Calculated properties

diamond cubic Si [Fd-3m], Au on Si's site next to S on Si's site, charge 0, spin 1/2, about Cs symmetry, nucleus: Si with 4 Si at 2.36 to 2.37 Å, 5.91 Å from the atom with the most spin, mean of 2 alike
functional: HSE
N↑ − N↓ in the atom's Voronoi cell: 0.036 electrons
s-orbital spin population in the atom's PAW sphere: 0.004 electrons
net p-electron spin within the atom's projector augmented-wave sphere: 0.013 electrons
d-orbital spin population in the atom's PAW sphere: 0.001 electrons

gaseous TaCl4(hfac)⁺, doublet, cation of: tetrachloro(hexafluoroacetylacetonato)tantalum
functional: ωB97X-D3(BJ)
E_ZPE: 1.972 eV

beta-Ga2O3 [#12], V_Ga–Zr_Ga pair, on the Ga site with 4 O neighbours at a mean 1.84 Å and the Ga site with 6 O neighbours at a mean 2.00 Å, net spin 1 μB at charge -1 and 0 μB at charge -2, in a metastable form at charge -1 and -2
functional: HISS
remark: one charge is never the lowest (negative U); the host also self-traps holes; such values missed their lab check
emission bandwidth at 0 K for hole capture by a center of charge -2: 0.60 eV

a-InGaZnO (In:Ga:Zn = 2:3:1), Ga atom (bonded to 4 O at 1.83 to 1.93 Å), defect-free, quenched sample 3
functional: r2SCAN with semicore states
remark: such values missed their lab check; a learned potential made the glass; the sign means little, as η is near 1
⁷¹Ga QCC (C_Q): -18.8 MHz

AlN, Cl_N defect, net spin 0 μB at charge 0 and 1 μB at charge -1
functional: r2SCAN + one-dimensional multiphonon theory with HSE06 coupling
remark: such values missed their lab check badly, and real capture can be far faster
electron capture cross section by direct multiphonon emission at 300 K for the defect in charge state 0: 1e-19 cm²

amorphous HfO2 with 6.7 OH per nm², band of the symmetric Hf-O stretch of OH bonded to two Hf (2 modes per cell) at the reacting site after the step O-H* + HfCl4 → O-HfCl3* + HCl, 1.2 nm² cell
functional: r2SCAN+rVV10
remark: not checked against measurements; one small patch, and a learned potential made the glass; the product may have lower forms; less sure, as it couples to atoms that were held
IR band intensity per simulation cell (electric field along the surface normal): 6.8 km/mol

alpha-cristobalite SiO2 (101) surface bearing 4.9 F per square nanometre, ligand transfer F* + SiHCl(CH3)2 → H* + SiFCl(CH3)2, which hands H to a top Si atom (originally bonded to 3 O and 1 F), 1.63 nm² cell
functional: transition-state theory on r2SCAN+rVV10
remark: this method missed its lab check on barriers
log10 of the rate in s⁻¹ at which a free site reacts over the barrier with the gas at 1 Torr, 150 °C: -16.9
log10 of the rate in s⁻¹ at which a free site reacts over the barrier with the gas at 1 Torr, 250 °C: -13.6
log10 of the rate in s⁻¹ at which a free site reacts over the barrier with the gas at 1 Torr, 350 °C: -11.3
log10 k_ads→TS (s⁻¹) at 150 °C, adsorbed state as reactant: -9.4
log10 k_ads→TS (s⁻¹) at 250 °C, adsorbed state as reactant: -5.5
log10 k_ads→TS (s⁻¹) at 350 °C, adsorbed state as reactant: -2.8

[Ru(C2O4)2(H2O)2]⁻ = [Ru(C2O4)2(OH)(H2O)]²⁻ + H⁺ (aqueous), ligand, in any protonation state: oxalate
functional: LC-ωPBE-D3(BJ)/SMD//B3LYP-D4 with no outer waters and a literature proton hydration energy
remark: the same calculation in ωB97M-V/SMD missed its lab check; the method's mean absolute error on like measurements is 4.1 log units
pKa value at 25 °C: 6.2

gallium zinc oxide (amorphous, 1 Ga per 5 Zn), O atom (bonded to 1 Ga and 3 Zn; 2.73 Å from the defect) at an O vacancy (charge 0; the missing O was bonded to 1 Ga and 2 Zn; nearest metals Zn at 1.6 Å, Zn at 1.6 Å, Ga at 2.4 Å, Zn at 2.7 Å and Zn at 2.8 Å)
functional: LAK on r2SCAN geometries
remark: such values missed their lab check; a learned potential made the glass
¹⁷O C_Q: -2.84 MHz

hydroxylated hexagonal La2O3(0001), with 10.0 OH per nm², band of the bend of OH bonded to Hf and La (mixed with the bend of OH bonded to three La; one mode per cell) at the reacting site after the step O-HfCl3* + H2O → O-HfCl2(OH)* + HCl (earlier: HfCl4 binds at O-H and loses Cl as HCl), 1.2 nm² cell
functional: r2SCAN+rVV10
remark: such values missed their lab check in r2SCAN+rVV10; one of several forms of this termination; the product may have lower forms; less sure, as it couples to atoms that were held
ν̃_harm: 641 cm⁻¹
harmonic wavenumber after deuteration (H → D): 468 cm⁻¹

4H-SiC [#186], N_C–Mg_Si pair, 4H polytype, charge 0, spin 1/2, on the hexagonal site of C and the quasi-cubic site of Si, about C1 symmetry, nucleus: Si with 4 C at 1.85 to 1.88 Å, 1.85 Å from the atom with the most spin, mean of 2 alike
functional: r2SCAN on HSE06 geometries
N↑ − N↓ in the atom's Voronoi cell: 0.003 electrons

ZrHfO4 [#7], V_O–V_O pair, on the O site with 2 Hf + 1 Zr neighbours at a mean 2.11 Å and the O site with 2 Hf + 2 Zr neighbours at a mean 2.19 Å, net spin 0 μB at charge +2 and 1 μB at charge +1
functional: r²SCAN
remark: a lower electronic state was found; such values missed their lab check
relaxation energy in charge state +2, from the equilibrium geometry of charge state +1: 1.12 eV
Huang–Rhys factor in charge state +2, starting from the geometry of charge state +1: 40
effective phonon energy at charge +2, +2/+1 configuration coordinate: 23 meV
relaxation energy in charge state +1, from the equilibrium geometry of charge state +2: 1.11 eV
Huang–Rhys factor in charge state +1, starting from the geometry of charge state +2: 39
effective phonon energy at charge +1, +2/+1 configuration coordinate: 23 meV

fluorinated bixbyite In2O3(111), with 10.1 F per nm², etch step *InF3 + *O + HF(g) + H2O(g) → *InF3-F + *O-H + H2O(g) (HF splitting its H-F bond over InF3 and O, with H2O as the proton's relay), at a site with one In that starts bonded to O at 2.09, O at 2.17, O at 2.29, F at 2.11, F at 2.16 and F at 2.24 Å, 1.78 nm² cell
functional: rev-vdW-DF2//r2SCAN+rVV10
remark: not checked against measurements; a higher saddle may lie on the way; a lower path may exist; a surface atom is also pulled from its site; the surface has many forms, and lower ones may exist
energy barrier from the adsorbed reactants to the transition state: 1.22 eV
transition-state energy relative to the separated reactants: -0.52 eV
ΔE‡_rev (adsorbed products → TS): 0.52 eV
overall activation barrier including desorption (largest uphill energy difference from any state to a later one): 1.60 eV

Ta2Si [#140], isolated [100] nanowire with a diameter of 0.83 nm, made, 21 atoms per repeat, as Ta14Si7
functional: PBEsol + non-self-consistent spin-orbit coupling on rescaled r2SCAN geometries
remark: functionals differ widely on its moments
N(EF): 0.643 states/(eV atom)

a-InGaZnO (In:Ga:Zn = 4:1:1), O atom (bonded to 3 In and 1 Zn at 2.04 to 2.36 Å), defect-free, quenched sample 6
functional: r2SCAN with semicore states
remark: such values missed their lab check; a learned potential made the glass
¹⁷O C_Q: 3.44 MHz

inward diffusion of O at the Si/Ti-terminated Ti5Si3(0001) surface, the most weakly bound atom of an adsorbed layer of 4.2 O atoms/nm² (2 per cell), with the others left on the surface, from its most stable site on the surface to that up to 2.15 Å deep
functional: rev-vdW-DF2
remark: not checked against measurements; the saddle leads to a state with another adatom moved
overall ΔE‡ (no ZPE correction): 1.20 eV
ZPE correction to the activation energy: -0.01 eV
attempt frequency at 300 °C: 5.7e+12 s⁻¹